Relaxed structures from a DFT study of these cases:
- the reaction La* + PEt3(g) → La(PEt3)* at a top La atom (originally bonded to 8 Cl) on LaCl3(10-10)
- the reaction La(PEt3)* + 3 Cl* → La vacancy + LaCl3(PEt3)(g) at a top La atom (originally bonded to 8 Cl) on LaCl3(10-10)
- the reaction La* + 3 Cl* → La vacancy + LaCl3(g) at a top La atom (originally bonded to 8 Cl) on LaCl3(10-10)
- the reaction La* + 3 Cl* + PEt3(g) → La vacancy + LaCl3(PEt3)(g) at a top La atom (originally bonded to 8 Cl) on LaCl3(10-10)
- the etch reaction LaCl3(s) + PEt3(g) → LaCl3(PEt3)(g) of bulk LaCl3 (P63/m)
- a top La atom (originally bonded to 8 Cl) carrying 1 PEt3 on LaCl3(10-10)

They can include metastable forms and reference structures, such as a clean host or a free molecule. Learned potentials proposed many of the starting structures, and made any amorphous part.

A slab (C6Cl72H15La24P), relaxed in r2SCAN+rVV10 with the first 24 atoms held:
118
Lattice="14.9225 0 0 7.4612 13.1115 0 0 0 32.5" pbc="T T F"
Cl 4.605 1.092 6.001
Cl 12.065 1.092 6
Cl 4.604 5.463 6
Cl 12.065 5.463 6
Cl 12.065 9.834 6
Cl 19.526 9.833 6.001
Cl 1.692 1.092 7.381
Cl 9.152 1.092 7.381
Cl 9.153 5.463 7.381
Cl 16.614 5.463 7.381
Cl 9.153 9.833 7.381
Cl 16.614 9.833 7.381
La 3.735 3.277 7.649
La 11.196 3.277 7.649
La 11.196 7.648 7.649
La 18.657 7.647 7.649
La 11.196 12.018 7.649
La 18.657 12.018 7.649
Cl 6.613 3.278 7.957
Cl 14.074 3.277 7.956
Cl 6.613 7.648 7.957
Cl 14.074 7.648 7.956
Cl 14.074 12.018 7.957
Cl 21.535 12.018 7.956
Cl 4.499 1.092 9.487
Cl 11.957 1.092 9.48
Cl 4.498 5.457 9.486
Cl 11.958 5.464 9.486
Cl 11.959 9.838 9.486
Cl 19.42 9.831 9.486
La 7.432 1.092 9.779
La 14.887 1.092 9.765
La 7.431 5.454 9.772
La 14.887 5.464 9.764
La 7.425 9.832 9.764
La 14.892 9.841 9.771
Cl 1.931 3.276 9.969
Cl 9.402 3.275 9.972
Cl 9.396 7.647 9.97
Cl 16.857 7.649 9.97
Cl 9.392 12.02 9.969
Cl 16.863 12.021 9.972
Cl 6.302 3.268 11.398
Cl 13.732 3.268 11.377
Cl 6.286 7.634 11.375
Cl 13.747 7.662 11.374
Cl 13.764 12.028 11.399
Cl 21.194 12.027 11.379
Cl 1.157 1.09 12.47
Cl 8.65 1.093 12.493
Cl 8.641 5.453 12.478
Cl 16.088 5.456 12.456
Cl 8.625 9.839 12.458
Cl 16.101 9.841 12.477
Cl 12.972 5.485 13.837
Cl 20.434 9.812 13.841
Cl 5.544 1.091 13.915
Cl 5.527 5.439 13.885
Cl 12.987 9.855 13.886
Cl 12.974 1.089 13.951
La 7.521 3.265 14.12
La 14.929 3.28 14.062
La 7.481 7.644 14.067
La 14.939 7.65 14.066
La 7.465 12.016 14.07
La 14.984 12.029 14.119
Cl 17.876 7.617 14.342
Cl 10.415 7.676 14.343
Cl 2.947 3.261 14.37
Cl 10.42 3.264 14.435
Cl 10.407 12.033 14.371
Cl 17.883 12.031 14.429
Cl 0.821 1.091 15.91
Cl 8.289 5.489 15.902
Cl 15.762 5.463 15.882
Cl 8.301 9.828 15.882
Cl 15.749 9.802 15.898
Cl 8.334 1.094 15.968
La 3.71 1.091 16.204
La 3.714 5.452 16.186
La 11.166 5.496 16.161
La 11.176 9.843 16.189
La 18.628 9.8 16.157
La 11.263 1.095 16.419
Cl 13.222 3.367 16.421
Cl 20.688 11.929 16.447
Cl 5.75 3.277 16.501
Cl 5.755 7.642 16.461
Cl 13.217 7.648 16.462
Cl 13.212 12.017 16.502
Cl 17.767 7.613 17.848
Cl 10.307 7.683 17.849
Cl 2.816 3.268 17.865
Cl 10.308 3.42 17.91
Cl 17.745 11.873 17.884
Cl 10.276 12.03 17.864
H 14.819 2.079 18.456
H 13.247 4.046 19.126
H 21.733 12.365 19.079
P 12.771 1.093 19.229
C 14.28 2.146 19.404
H 20.121 11.814 19.464
H 14.927 4.19 19.637
C 20.878 12.552 19.737
C 14.015 3.605 19.763
H 9.801 0.913 19.954
H 14.924 1.688 20.16
H 11.48 2.666 20.481
C 11.733 1.618 20.652
C 10.461 0.793 20.815
H 13.687 3.708 20.798
H 18.135 12.838 20.914
C 21.28 12.392 21.199
H 6.835 11.422 21.348
H 14.531 0.044 21.52
H 12.347 1.578 21.557
H 9.913 1.112 21.702
H 20.416 12.44 21.863

A slab (C6Cl72H15La24P), relaxed in r2SCAN+rVV10 with the first 24 atoms held:
118
Lattice="14.9225 0 0 7.4612 13.1115 0 0 0 32.5" pbc="T T F"
Cl 4.605 1.092 6.001
Cl 12.065 1.092 6
Cl 4.604 5.463 6
Cl 12.065 5.463 6
Cl 12.065 9.834 6
Cl 19.526 9.833 6.001
Cl 1.692 1.092 7.381
Cl 9.152 1.092 7.381
Cl 9.153 5.463 7.381
Cl 16.614 5.463 7.381
Cl 9.153 9.833 7.381
Cl 16.614 9.833 7.381
La 3.735 3.277 7.649
La 11.196 3.277 7.649
La 11.196 7.648 7.649
La 18.657 7.647 7.649
La 11.196 12.018 7.649
La 18.657 12.018 7.649
Cl 6.613 3.278 7.957
Cl 14.074 3.277 7.956
Cl 6.613 7.648 7.957
Cl 14.074 7.648 7.956
Cl 14.074 12.018 7.957
Cl 21.535 12.018 7.956
Cl 4.501 1.092 9.486
Cl 11.957 1.093 9.478
Cl 4.499 5.458 9.485
Cl 11.958 5.463 9.485
Cl 11.959 9.837 9.486
Cl 19.419 9.832 9.486
La 7.433 1.092 9.778
La 14.886 1.095 9.768
La 7.431 5.456 9.769
La 14.886 5.459 9.767
La 7.425 9.837 9.764
La 14.891 9.839 9.77
Cl 1.932 3.275 9.969
Cl 9.401 3.274 9.97
Cl 16.855 7.646 9.97
Cl 9.395 7.65 9.968
Cl 9.392 12.023 9.969
Cl 16.862 12.02 9.97
Cl 6.304 3.269 11.395
Cl 13.735 3.266 11.385
Cl 6.285 7.64 11.372
Cl 13.744 7.655 11.377
Cl 13.763 12.025 11.395
Cl 21.192 12.035 11.382
Cl 1.153 1.098 12.477
Cl 8.652 1.09 12.49
Cl 16.081 5.445 12.463
Cl 8.648 5.458 12.468
Cl 16.104 9.837 12.471
Cl 8.624 9.851 12.455
Cl 20.436 9.824 13.839
Cl 5.552 1.092 13.907
Cl 5.533 5.443 13.872
Cl 12.974 5.465 13.852
Cl 12.989 9.854 13.877
Cl 12.971 1.106 13.973
La 7.53 3.272 14.108
La 14.923 3.273 14.095
La 14.943 7.644 14.063
La 7.485 7.654 14.056
La 7.464 12.029 14.074
La 14.983 12.022 14.11
Cl 17.879 7.612 14.329
Cl 10.419 7.686 14.331
Cl 2.953 3.262 14.366
Cl 10.425 3.254 14.432
Cl 10.413 12.036 14.364
Cl 17.88 12.037 14.432
Cl 0.84 1.093 15.911
Cl 8.291 5.509 15.877
Cl 15.765 5.46 15.888
Cl 8.298 9.842 15.88
Cl 15.752 9.79 15.883
Cl 8.328 1.085 15.973
La 18.633 9.789 16.147
La 3.727 1.093 16.196
La 3.727 5.45 16.176
La 11.17 5.504 16.15
La 11.177 9.85 16.181
La 11.218 1.079 16.444
Cl 20.675 11.971 16.447
Cl 5.775 3.281 16.485
Cl 13.216 3.341 16.517
Cl 5.762 7.646 16.451
Cl 13.217 7.655 16.453
Cl 13.224 12.014 16.493
Cl 17.776 7.606 17.838
Cl 10.306 7.69 17.839
Cl 2.862 3.274 17.857
Cl 10.229 3.467 17.851
Cl 17.721 11.807 17.883
Cl 10.296 12.035 17.86
H 14.867 1.774 18.536
H 20.545 11.185 19.063
H 8.982 1.184 19.366
H 6.986 12.238 19.389
P 12.09 1.113 19.523
H 13.044 3.301 19.49
C 14.781 2.014 19.597
H 15.45 2.852 19.793
C 21.045 11.754 19.844
C 13.351 2.373 19.981
H 15.146 1.159 20.167
C 9.361 0.989 20.371
H 10.606 2.752 20.449
C 20.081 12.74 20.492
H 16.888 13.019 20.494
C 10.701 1.676 20.603
H 6.489 11.045 20.589
H 19.156 12.223 20.764
H 8.62 1.363 21.079
H 13.27 2.539 21.061
H 13.039 0.028 21.423
H 11.038 1.527 21.635

A slab (C6Cl72H15La24P), relaxed in r2SCAN+rVV10 with the first 24 atoms held:
118
Lattice="14.9225 0 0 7.4612 13.1115 0 0 0 32.5" pbc="T T F"
Cl 4.605 1.092 6.001
Cl 12.065 1.092 6
Cl 4.604 5.463 6
Cl 12.065 5.463 6
Cl 12.065 9.834 6
Cl 19.526 9.833 6.001
Cl 1.692 1.092 7.381
Cl 9.152 1.092 7.381
Cl 9.153 5.463 7.381
Cl 16.614 5.463 7.381
Cl 9.153 9.833 7.381
Cl 16.614 9.833 7.381
La 3.735 3.277 7.649
La 11.196 3.277 7.649
La 11.196 7.648 7.649
La 18.657 7.647 7.649
La 11.196 12.018 7.649
La 18.657 12.018 7.649
Cl 6.613 3.278 7.957
Cl 14.074 3.277 7.956
Cl 6.613 7.648 7.957
Cl 14.074 7.648 7.956
Cl 14.074 12.018 7.957
Cl 21.535 12.018 7.956
Cl 4.5 1.093 9.487
Cl 11.958 1.092 9.479
Cl 4.498 5.458 9.485
Cl 11.958 5.464 9.485
Cl 11.959 9.838 9.485
Cl 19.42 9.832 9.485
La 7.432 1.092 9.779
La 14.886 1.092 9.766
La 7.431 5.456 9.771
La 14.886 5.463 9.764
La 7.424 9.834 9.765
La 14.892 9.841 9.771
Cl 1.93 3.276 9.969
Cl 9.402 3.276 9.97
Cl 9.395 7.648 9.969
Cl 16.856 7.648 9.969
Cl 9.392 12.02 9.969
Cl 16.863 12.02 9.97
Cl 6.304 3.27 11.397
Cl 13.731 3.268 11.382
Cl 6.283 7.638 11.375
Cl 13.747 7.66 11.375
Cl 13.765 12.026 11.397
Cl 21.193 12.029 11.383
Cl 1.153 1.091 12.471
Cl 8.655 1.092 12.487
Cl 8.641 5.458 12.474
Cl 16.087 5.456 12.457
Cl 8.623 9.843 12.458
Cl 16.105 9.841 12.475
Cl 12.974 5.482 13.844
Cl 20.433 9.82 13.847
Cl 5.548 1.092 13.906
Cl 5.527 5.442 13.883
Cl 12.99 9.854 13.882
Cl 12.973 1.091 13.969
La 7.526 3.267 14.115
La 14.93 3.281 14.069
La 7.479 7.648 14.064
La 14.943 7.65 14.066
La 7.464 12.016 14.076
La 14.99 12.029 14.115
Cl 17.878 7.622 14.344
Cl 10.416 7.676 14.34
Cl 2.952 3.266 14.364
Cl 10.428 3.269 14.425
Cl 10.411 12.032 14.364
Cl 17.888 12.029 14.435
Cl 0.829 1.096 15.894
Cl 8.285 5.499 15.892
Cl 15.766 5.466 15.879
Cl 8.304 9.832 15.881
Cl 15.749 9.803 15.9
Cl 8.335 1.09 15.955
La 3.717 1.093 16.191
La 3.717 5.452 16.187
La 11.161 5.497 16.161
La 11.18 9.845 16.183
La 18.625 9.802 16.166
La 11.263 1.103 16.431
Cl 5.755 3.276 16.495
Cl 13.23 3.376 16.46
Cl 5.753 7.648 16.459
Cl 13.215 7.649 16.46
Cl 20.682 11.919 16.474
Cl 13.215 12.019 16.494
Cl 17.767 7.606 17.849
Cl 10.305 7.687 17.846
Cl 2.82 3.261 17.86
Cl 10.236 3.414 17.867
Cl 17.744 11.887 17.893
Cl 10.284 12.033 17.856
H 22.104 13.029 18.394
H 15.165 1.471 18.983
C 14.544 0.604 19.234
P 12.804 1.237 19.233
H 13.443 3.53 19.176
H 9.927 0.831 19.956
C 12.969 2.925 19.953
H 11.954 3.314 20.058
H 19.361 12.368 20.229
H 8.638 12.762 20.37
C 7.588 13.028 20.5
C 11.95 0.295 20.563
H 7.04 12.105 20.694
C 10.549 0.827 20.852
H 14.79 2.785 21.135
H 10.578 1.845 21.241
C 13.742 3.053 21.261
H 14.968 0.547 21.385
H 12.562 0.313 21.467
H 10.053 0.201 21.594
H 13.71 4.087 21.61
H 13.323 2.428 22.051
